First-principles data

Formula	Case	Theory	Remark	Log10 of the net rate per site in s⁻¹, ignoring competing reactions (150 °C)	Log10 of the net rate per site in s⁻¹, ignoring competing reactions (250 °C)	Log10 of the net rate per site in s⁻¹, ignoring competing reactions (350 °C)
methylated amorphous SiO2 with 2.8 Si-CH3/nm² and 1.4 OH/nm² (model of SiOCH)	reaction O-[C3H9Si]* + Ru(acac)2(CO)2 → O-Ru(acac)(CO)2* + [C3H9Si]acac (Ru(acac)2(CO)2 = bis(acetylacetonato)dicarbonylruthenium) at a full inhibitor layer of (dimethylamino)trimethylsilane (bound by SiMe3(NMe2) + H* → SiC3H9* + C2H7N; 0.7 per nm²), surface cell area 1.45 nm², p = 10 Pa	transition-state theory on r²SCAN+rVV10	not checked against measurements; one patch of a glass that a learned potential made; the slab may have a lower form; with estimated vibrations	-32.3	-26.8	-23.0